First-principles data

Ta$_{2}$O$_{5}$ (Cmmm), +1% equibiaxial strain in (001) by r²SCAN -> calculated energy band gap 2.7 eV [experiment: Ta2O5 (phase not stated): band gap = 4.0 eV (n-type)]
InAlTe$_{2}$ (P4/mmm) by HSE -> calculated energy band gap 0.0 eV
GaAgCuBO$_{4}$ (I$\bar{4}$) by HISS (remark: doubtful) -> calculated energy band gap 2.5 eV
In$_{6}$N$_{3}$S$_{2}$O (C2/m) by HSE12s+SOC -> calculated energy band gap 0.0 eV
Al$_{2}$SeS (R3m) by GAM -> calculated energy band gap 1.7 eV
InAl3NAs3 (P3m1) by LC-ωPBE -> calculated energy band gap 3.9 eV
La4Pt4SbP3 (Imm2) by HSEsol+SOC -> calculated energy band gap 0.0 eV
HgAuCsTe$_{2}$ (Cmme) by HSE -> calculated energy band gap 1.5 eV
AgRh$_{2}$Ca$_{2}$ (Immm) by PBEsol+DMFT -> calculated energy band gap 0.0 eV
Ga$_{5}$IrSc (P4/mmm) by BLYP -> calculated energy band gap 0.0 eV
Ag$_{2}$Y$_{2}$Te$_{3}$Se (Cm) by TASK -> calculated energy band gap 1.5 eV
ZnC4H4S4 (C2) by optB86b-vdW -> calculated energy band gap 2.3 eV
Sn$_{3}$Ge$_{3}$Se$_{2}$Te$_{4}$ (Cm), under 3 GPa by r2SCAN+rVV10 -> calculated energy band gap 0.3 eV
ZnO (P42/mnm), +0.8% uniaxial strain along [001] by B1WC -> calculated energy band gap 2.2 eV [experiment: unstrained ZnO (phase not stated): band gap = 3.2 eV (near room temperature)]
CdAg$_{4}$ (Immm), with the lattice vectors of Ag$_{4}$Zn by DFT-LDA -> calculated energy band gap 0.0 eV
ZnRuSrH$_{6}$ (R3m) by PBE0 -> calculated energy band gap 4.3 eV
Pd (Fm-3m), -1.6% uniaxial strain along [111] by r2SCAN-L -> calculated energy band gap 0.0 eV [experiment: unstrained Pd (Fm-3m): band gap = 0 eV (a metal, no gap)]
GaInZn$_{4}$O$_{7}$ (P6$_{3}$/mmc), [1$\bar{1}$00] axis strained uniaxially by +2% by GGA-PBEsol -> calculated energy band gap 0.9 eV [experiment: GaInZn4O7 (amorphous): optical gap = 2.85 eV (298 K, nominal target composition, film Zn content differs, Tauc plot)]
Ga$_{3}$AuSc$_{4}$ (P4/mmm) by BEEF-vdW -> calculated energy band gap 0.0 eV
Au$_{2}$Sr$_{2}$PAs (P$\bar{6}$m2) by HSE -> calculated energy band gap 0.0 eV
BiAsO4 (I41/a) by r2SCANh -> calculated energy band gap 4.4 eV
Ir$_{2}$As$_{2}$TeSe (P2$_{1}$) by evGW0@r2SCAN -> calculated energy band gap 1.4 eV
InSc$_{2}$N$_{3}$ (Immm), +0.8% equibiaxial strain in (010) by GGA-PBEsol -> calculated energy band gap 1.1 eV
AuCa$_{2}$ (Cmce), [100] axis strained uniaxially by -0.5% by DFT-LDA -> calculated energy band gap 0.0 eV
Cu$_{2}$NiSc$_{3}$ (Cmmm), under 8 GPa by r²SCAN -> calculated energy band gap 0.0 eV
SrLi$_{2}$Se$_{2}$ (P$\bar{3}$m1) by GW (G0W0@r2SCAN) -> calculated energy band gap 4.6 eV
Sn$_{2}$Ir$_{2}$Mg (P$\bar{3}$m1), -0.75% equibiaxial strain in (11$\bar{2}$0) by HSE -> calculated energy band gap 0.0 eV
RhAl$_{2}$ (Pmmm), with the lattice vectors of Al$_{2}$Cu by HSE12s (remark: doubtful: it relaxed to a cell whose proportions differ from the given one's by over 8%) -> calculated energy band gap 0.0 eV
Rh$_{3}$BaB$_{2}$ (P6/mmm), +2% equibiaxial strain in (0001) by PBEsol+SOC -> calculated energy band gap 0.0 eV
HfYSbO$_{6}$ (P312) by HSE -> calculated energy band gap 5.1 eV
Cs5K3S2Se2 (Cm), +2.4% uniaxial strain along [100] by DD-RSH-CAM -> calculated energy band gap 4.0 eV
AuRbC$_{2}$ (P4/mmm), [001] axis strained uniaxially by -1.5% by HSE -> calculated energy band gap 2.9 eV